Compound & Space group & System & Method & Remark & Result \\
\hline
Fe$_{2}$Al$_{2}$BaO$_{7}$ & P6$_{3}$/m & P = 4.5 GPa & HSE & doubtful & hole effective mass (harmonic mean over directions) 1.679 m₀ \\
Ti$_{4}$CN$_{3}$ & Cmmm & +0.8% [010] uniaxial strain & r²SCAN & - & theoretical bandgap 0.00 eV \\
Al$_{5}$NiIrRu$_{3}$ & P4mm & - & SevenNet-l3i5 (machine-learned potential) & - & ΔH$_{f}$ -0.76 eV/atom \\
GeSi$_{2}$ & P$\bar{3}$m1 & (0001) in-plane biaxial strain of +2.4% & SevenNet-0 (machine-learned potential) & - & volume per atom 22.1 Å³/atom \\
In$_{2}$CuCoNi$_{2}$ & P3m1 & (0001) in-plane biaxial strain of -3% & TM & - & mean density of states in a window of roughly ±0.2 eV centred on E$_{F}$ 0.555 states/eV per atom; spin polarization ratio near the Fermi energy -18.31 %; largest local spin magnetic moment μ$_{spin}$ 1.013 μB \\
Al$_{2}$Pd$_{5}$Y & I4/mmm & - & GGA-PBEsol & - & volume per atom 15.4 Å³/atom \\
InNiTi$_{6}$ & Pm$\bar{3}$ & P = 1.5 GPa & HSE & - & theoretical bandgap 0.00 eV \\
Mn$_{2}$Sr$_{2}$CP$_{2}$ & C2/m & - & optB88-vdW & - & mean density of states in a window of roughly ±0.2 eV centred on E$_{F}$ 0.656 states/eV per atom \\
Hg$_{4}$Mg$_{3}$Se$_{2}$Te$_{5}$ & R3m & P = 4 GPa & HSE & - & theoretical direct band gap 0.736 eV \\
ordered Mg$_{1.5}$Zn$_{0.5}$SnO$_{3}$ & P4mm & - & DD-r²SCANH & - & theoretical direct band gap 3.634 eV \\
Ba2ScBiO6 & Fm-3m & - & DFT-LDA & - & ΔH$_{f}$ -2.86 eV/atom \\
C$_{12}$H$_{12}$O$_{4}$ & C2/m & - & PET-OMat-S+D3(BJ) (machine-learned potential) & doubtful: it relaxed to a cell whose proportions differ from the given one's by over 8% & lowest zone-center optical phonon frequency (negative if imaginary) 71.73 1/cm \\
NiBa$_{2}$O$_{4}$ & Fd$\bar{3}$m & - & r²SCAN & - & ΔH$_{f}$ -1.70 eV/atom \\
ordered SrMn$_{2}$Si$_{1.5}$Ge$_{0.5}$ & Amm2 & P = 6 GPa & GGA-PBEsol & - & net magnetic moment μ 0.73 μB per atom \\
americium dioxide & I4$_{1}$/amd & - & PBEsol+U & - & largest local spin magnetic moment μ$_{spin}$ 5.357 μB \\
VPd6In & P4/mmm & at 10 GPa & WC & - & mean density of states in a window of roughly ±0.2 eV centred on E$_{F}$ 0.540 states/eV per atom; spin polarization ratio near the Fermi energy 39.95 %; largest local spin magnetic moment μ$_{spin}$ 0.460 μB \\
Cu$_{2}$CeLa$_{3}$O$_{8}$ & Amm2 & P = 4 GPa & SevenNet-0 (machine-learned potential) & - & volume per atom 13.8 Å³/atom \\
Y2Co4Si3P & P4mm & - & r²SCAN & - & volume per atom 14.3 Å³/atom \\
Al$_{3}$Ag$_{4}$Co & R3m & nonmagnetic calculation & r²SCAN & - & theoretical bandgap 0.00 eV \\
TiPt & C2/m & - & HISS & - & theoretical bandgap 0.00 eV \\
Ti$_{8}$C$_{2}$N$_{3}$ & C2/m & P = 6 GPa & r²SCAN & - & mean density of states in a window of roughly ±0.4 eV centred on E$_{F}$ 0.491 states/eV per atom \\
Hf4Zr2FeAs2 & Amm2 & - & PBEsol+DMFT & - & long-time d-shell moment in the paramagnet (maximum over sites) 0.301 μB; largest equal-time local magnetic moment of any d shell 1.766 μB; quasi-particle mass in units of the bare band mass 1.093 \\
PdPtFe6 & P-6m2 & - & HSE & - & theoretical bandgap 0.00 eV \\
C$_{6}$H$_{3}$F$_{3}$ & C2/c & P = 3 GPa & HSE06+D3(BJ) & - & CBM effective mass 2.59 m₀ \\